DFT results

Compound  Symmetry  System  Theory  Result
Hf3C2N  I4/mmm  -  MS-PBEl  N(E) within ~0.2 eV of EF 0.188 states/eV per atom
RhMo2V3  P4/mmm  constrained to the Ta3Mo2Rh lattice  LDA  N(E) within ~0.2 eV of EF 0.984 states/eV per atom
CuTiZr2  P4/mmm  +2% biaxial strain parallel to (100)  r2SCAN  N(E) within ~0.2 eV of EF 0.760 states/eV per atom; average Fermi velocity 2.843 10⁵ m/s; strain energy per atom 9.045 meV atom⁻¹; mean in-plane stress σ∥ (positive = tensile) 3.715 GPa
rutile RuO2  -  -  mBEEF  N(E) within ~0.2 eV of EF 0.488 states/eV per atom
MoTaN  P4/nmm  -  HSE06  N(E) within ~0.2 eV of EF 0.216 states/eV per atom
Nb3ZrC2N2  P3m1  constrained to the TaNb3C2N2 lattice  WC  N(E) within ~0.2 eV of EF 0.598 states/eV per atom
AlIr7  Fm-3m  -  HSE06  N(E) within ~0.2 eV of EF 0.709 states/eV per atom
GaYCaSi  Amm2  -  PBEsol  N(E) within ~0.2 eV of EF 0.661 states/eV per atom; Voigt–Reuss–Hill shear modulus 45.81 GPa; E_Hill 111.4 GPa; direction-averaged Drude plasma frequency 2.760 eV; orientation-averaged ρλ product 19.57 10⁻¹⁶ Ω m²; ν_VRH 0.216